* Zr3O(10-11) on top of PtSi(011), lattice match 2: r2SCAN+rVV10 work of separation 3.63 J/m², shortest distance across 2.57 Å, contact potential -1.30 eV
* P63/mmc Zr(10-10) on Pnna GeAsSe(001): r2SCAN+rVV10 (remark: this method failed a lab check: work of separation) work of separation 2.79 J/m²